(100) Ge2 Hf1 Ti2 surface (space group P4/mbm, No. 127), slab thickness = 10.4 Å / DFT-HSE06 / DOS within ~0.2 eV of EF 0.626 states/eV per atom
Co1 I1 S1 (space group C2/m, No. 12), sheet, 2 layers thick / r2SCAN+rVV10 / calculated minimum direct band gap 0.737 eV
Cd1 K1 Na1 S4 Sn1 (space group C2, No. 5) / TASK / median of the optical transition energies 7.644 eV
(100) S1 Sc1 Se1 surface (space group P-1, No. 2), slab thickness = 14.9 Å / HSE12 / CBM depth below vacuum 3.32 eV
La6RhZn2 (space group P-62m), neutral Zn vacancy, 27-atom cell, from the pure elements / DFT-r2SCAN / formation energy 1.12 eV
TaNb2Rh3 (space group P4/mmm), W substituting for Ta, 1 in 4 / optB88-vdW (remark: doubtful: it includes the strain energy of another functional's geometry) / energy of substitution 0.64 eV
Bi1 Nb1 Zr3, (001) film, with a thickness of about 11 Å, orientation given in the ordered crystal's own axes / rMS-RPBEl / DOS within ~0.2 eV of EF 1.266 states/eV per atom
YMn2Pd9 (space group P4/mmm) / OFR2 (remark: not the ground state) / DOS within ~0.4 eV of EF 0.790 states/eV per atom / near-EF spin polarization -3.08 % / maximum local spin moment 4.004 Bohr magnetons
LaPd2GeSb (space group Cmme) / r2SCAN+SOC / DOS within ~0.4 eV of EF 0.413 states/eV per atom
Pt7 Sn1 (space group Fm-3m, No. 225) / WC / DOS within ~0.4 eV of EF 0.991 states/eV per atom
Pt2 Sn2 Zn3 (space group P6_3/mmc, No. 194) / DFT-HSE06 / DOS within ~0.4 eV of EF 0.232 states/eV per atom
TiAuZn2 (space group P4/mmm) / SOGGA / DOS within ~0.4 eV of EF 0.844 states/eV per atom
Ta4IrCo (space group P4/mcc), neutral Co-on-Ir antisite, 24-atom cell / N12 / DOS within ~0.4 eV of EF 0.924 states/eV per atom
(010) aluminum niobate surface (space group C2/c, No. 15), slab thickness = 10.1 Å / DFT (LDA) (remark: doubtful: it includes the strain energy of another functional's geometry) / surface energy per unit area 1.91 J/m^2
BaPtGa2 (space group R-3m) / DFT-PBEsol / lowest ω_opt(Γ) (< 0 if imaginary) 60.09 1/cm
Cl1 H2 Hg1 N1 (space group Pmma, No. 51), sheet, 2 layers thick / r2SCAN+D3(BJ) / E_vac − E_VBM 8.04 eV
Mg5 Sr1 Zn2 (space group Immm, No. 71), neutral vacancy on the Mg sublattice (10-fold site), 24-atom cell, chemical potentials of the pure elements / DFT-r2SCAN / formation energy 1.06 eV
(100) Co2 Ni1 W1 surface (space group I-4m2, No. 119), slab thickness = 5.3 Å / DFT-PBEsol / surface energy per unit area 3.41 J/m^2
(010) Ag2 Ca1 F8 Zn1 surface (space group C2/m, No. 12), slab thickness = 10.3 Å / DFT-HSE06 / calculated energy band gap 0.00 eV
La2Rh3PdGa4 (space group C222), Sn substituting for Ga (site 1 of 3), 1 in 12 / DFT-PBEsol (remark: doubtful: the k-mesh, or the interpolation on it, may be too coarse) / unit-cell edge length a 6.025 angstrom / cell parameter along the b axis 6.054 angstrom
Cd4 Hg1 Mg2 Se7 (space group R3m, No. 160), substitutional I on the Se site (site 3 of 7), 1 in every 28 substituted / DFT-r2SCAN / unit-cell edge length a 4.325 angstrom / c-axis lattice parameter 74.31 angstrom / mean dopant–neighbour distance over the 4 closest atoms 3.049 angstrom / change in average atomic volume 1.587 %
Mg1 P1 Se3, substitutional Si on the P site in a sheet, x_Si = 12.5% / HSE03 (remark: doubtful) / net spin magnetisation per cell 1 Bohr magnetons
Fe6 Ni4 Pd1 Pt3 (space group P1, No. 1) / EAM (force field) / K0 176 GPa
(001) C1 Hf2 Ni1 surface (space group Cmcm, No. 63), slab thickness = 6.7 Å / DFT-HSE06 / calculated energy band gap 0.00 eV
Ag1 Ba2 O6 Sb1 (space group I4/m, No. 87) / vdW-DF-cx (remark: doubtful: it includes the strain energy of another functional's geometry) / formation energy per atom -1.83 eV atom⁻¹
(110) Fe1 Ni2 surface (space group I4/mmm, No. 139), slab thickness = 7.0 Å / DFT-PBEsol / surface energy per unit area 2.72 J/m^2
Ga2 In1 Se2 Te1 (space group P3m1, No. 156), substitutional P on the Te site (site 2 of 2), 1 in every 8 substituted / r2SCAN+D3(BJ) (remark: doubtful) / energy of substitution 1.01 eV
Cr3Si-type triniobium aluminide, substitutional Co on the Nb site, 1 in every 24 substituted / DFT-PBEsol / energy of substitution 0.00 eV
Fe2 Ge1 Si1 (space group P4/mmm, No. 123) / DFT-r2SCAN / DOS within ~0.2 eV of EF 0.185 states/eV per atom / GH 78.85 GPa / Young's modulus E in the Hill approximation 212.6 GPa / C11 433.2 GPa / C12 131.1 GPa / C13 141.5 GPa
Au1 Sn1 Sr1 Zn2 (space group I4mm, No. 107) / r2SCAN+SOC / DOS within ~0.4 eV of EF 0.348 states/eV per atom
Ca5 In2 (space group C2/c, No. 15), substitutional Hg on the In site, 1 in every 8 substituted / DFT (LDA) (remark: doubtful: it includes the strain energy of another functional's geometry) / energy of substitution 0.02 eV
(10-11) Ag3 Te1 surface (space group P6_3/mmc, No. 194), slab thickness = 10.6 Å / PET-MAD-S 1.6 (machine-learned potential) / surface energy per unit area 0.26 J/m^2